{"compound": "Sc4C2SSe", "space_group": "P-6m2", "system": "(11-20) surface, 5.2 Å film", "method": "HISS+SOC", "calculated minimum direct energy gap [eV]": 1.426}
{"compound": "Pt₂Ni₅", "space_group": "#12", "system": "(100) slab, 4.0 Å thick film", "method": "PBEsol+DMFT", "largest lasting magnetic moment of any d shell in the paramagnetic regime [Bohr magnetons]": 0.672, "maximum instantaneous local moment of a d shell [Bohr magnetons]": 1.065, "quasiparticle mass enhancement": 3.041}
{"compound": "Sr₂ScPd₇P₃", "space_group": "#119", "system": "neutral point defect V_P (5-fold site), 26 atoms per supercell", "method": "vdW-DF3-opt2", "density of states within about 0.4 eV of the Fermi energy [states/eV per atom]": 0.428}
{"compound": "FeSi", "space_group": "#221", "system": "point defect Zn_Si, 1 out of 16", "method": "OFR2", "remark": "doubtful: it includes the strain energy of another functional's geometry", "ΔE_sub [eV]": 0.59}